First-principles data

crystal & space group & method & magnetisation μ$_{0M}$ [T] & spin polarisation at the Fermi level [%] \\
\hline
orthorhombic V$_5$As & Cmmm & DFT-r2SCAN & 0.049 & 8 \\
W3Mo4Cr & P4/mmm & DFT-r2SCAN & 0.020 & -1 \\